Calculated properties

Compound; Space group; Case; Method; Remark; Effective mass of electrons [mₑ]
Pb₄SnS₄Se; I4mm, #107; -; vdW-DF; -; 0.24
β-zirconium chloronitride; -; -; r2SCAN+rVV10; -; 0.81
BaCa₂F₆; Immm, #71; -; PBE+D3; -; 0.53
YScAlN3; P3m1; -; PBEsol; doubtful: the gap is so narrow that the bands may be inverted; 0.27
GaS; P63mc; sheet, 3 layers; RPBE+D3; -; 0.54
SnGePCl; Pmn2₁, #31; -; LDA; -; 0.35
3R-molybdenum(IV) sulfide; R3m, #160; freestanding sheet, 3 layers; PBEsol; -; 0.44
Zn₂ScGa₃O₈; R3̄m, #166; -; PBE; -; 0.25
ordered Ga₀.₈Al₀.₂P; R3m, #160; -; LDA; -; 0.38
Mg2Ga3AlO8; R-3m; -; PBEsol; -; 0.30
K₂La₂ZrSn₃O₁₂; I4mm, #107; -; r2SCAN+D3(BJ)-ATM; -; 0.42
dithallium oxide; R3̄m, #166; -; PBEsol+D3(BJ); doubtful: the gap is so narrow that the bands may be inverted; 0.13